Simulation summary

* Lu₄Ni₁₃C₄ [Cmmm], r2SCAN structure, axes c < a < b: LAK vF (Fermi-surface average) 2.42 ×10⁵ m/s
* Sr5Sn3 [I4/mcm], r2SCAN structure: r2SCAN+SOC (remark: the structure isn't fully relaxed; its Fermi surface is small, so slight doping could change this greatly) vF (Fermi-surface average) 2.18 ×10⁵ m/s
* AgMo₆Te₆ [C2/m], r2SCAN structure, axes b < c < a: LAK (remark: without dispersion, so weakly bound layers or chains may lie too far apart) vF (Fermi-surface average) 2.43 ×10⁵ m/s
* SrNiSi₃ [I4mm], r2SCAN structure: r2SCAN+SOC vF (Fermi-surface average) 7.29 ×10⁵ m/s
* ScAuSi [P-6m2], r2SCAN structure: LAK vF (Fermi-surface average) 5.04 ×10⁵ m/s
* Pd₅In₃ [Pbam], r2SCAN structure, axes c < a < b: GGA-PBEsol vF (Fermi-surface average) 5.16 ×10⁵ m/s
* hcp cadmium, r2SCAN structure: r²SCAN vF (Fermi-surface average) 16.0 ×10⁵ m/s
* TiNiAs [Pnma], r2SCAN structure, axes b < a < c: GGA-PBEsol vF (Fermi-surface average) 1.85 ×10⁵ m/s
* ZrGa [I4₁/amd], r2SCAN structure: GGA-PBEsol vF (Fermi-surface average) 3.84 ×10⁵ m/s
* Li₃Au [Fm3̄m], r2SCAN structure: r²SCAN (remark: the lattice has imaginary phonons at 295 K in one or more functionals) vF (Fermi-surface average) 9.37 ×10⁵ m/s
* Re₃P₄ [C2/m], r2SCAN structure, axes b < c < a: r2SCAN+SOC vF (Fermi-surface average) 4.26 ×10⁵ m/s
* ScSn2 [I41/amd], r2SCAN structure: r²SCAN vF (Fermi-surface average) 6.33 ×10⁵ m/s
* Al₄Ca [I4/mmm], r2SCAN structure: r²SCAN vF (Fermi-surface average) 8.46 ×10⁵ m/s
* SrIn₃ [P6₃/mmc], r2SCAN structure: GGA-PBEsol vF (Fermi-surface average) 7.04 ×10⁵ m/s
* B2 ScAl [Pm3̄m], r2SCAN structure: r²SCAN vF (Fermi-surface average) 5.39 ×10⁵ m/s
* Heusler LuNi₂Sn [Fm3̄m], r2SCAN structure: r²SCAN vF (Fermi-surface average) 4.29 ×10⁵ m/s